First-principles data

compound, system, functional, remark, result
N penetration into Rh(111), "the most weakly bound atom of an adsorbed layer of 10.6 N atoms/nm² (6 per cell), with the others left on the surface, from its most stable site on the surface to that up to 2.15 Å deep", rev-vdW-DF2, "not checked against measurements; metastable, as a structure with two adatoms bonded lies lower; the saddle leads to a state with a displaced host atom", overall activation energy (no ZPE) 1.07 eV; ΔZPE‡ -0.01 eV; rate prefactor ν at 300 °C 6.9e+12 s⁻¹
gaseous RuCpH⁻, "doublet, anion of: (cyclopentadienyl)hydridoruthenium", PBE0-D3(BJ)//ωB97X-D3(BJ), a ground state's spin is unsure, change in electronic energy from doublet to quartet 0.03 eV